DFT results

(Ba, Nb) co-doped monoclinic HfO$_{2}$ (P21/c) with 3.12% Ba and 6.25% Nb on the cation sites, fully relaxed, single Hf$_{29}$Nb$_{2}$BaO$_{64}$ SQS; HSE06 on r2SCAN+rVV10 geometries (remark: not checked against measurements); highest occupied electronic level measured from that of the polar Pca2_1 structure, with energies lined up at the anions 0.05 eV; conduction-band offset relative to the polar Pca21 phase (anion-aligned) 0.04 eV
tetragonal (P42/nmc) ZrO2 with Na on 6.25% of the cation sites and compensating vacancies on 4.69% of the O sites, stress-free, one quasi-random Zr30Na2O61 cell; HSE06 on r2SCAN+rVV10 geometries (remark: not checked against measurements); highest occupied electronic level measured from that of the polar Pca2_1 structure, with energies lined up at the anions -0.09 eV; conduction-band offset relative to the polar Pca21 phase (anion-aligned) 0.26 eV
Y/P co-doped orthorhombic Pbcn HfO$_{2}$ with 3.12% Y and 3.12% P on the cation sites, fully relaxed, single Hf$_{30}$YPO$_{64}$ SQS; HSE06 on r2SCAN+rVV10 geometries (remark: not checked against measurements); highest occupied electronic level measured from that of the polar Pca2_1 structure, with energies lined up at the anions -0.36 eV; conduction-band offset relative to the polar Pca21 phase (anion-aligned) -0.04 eV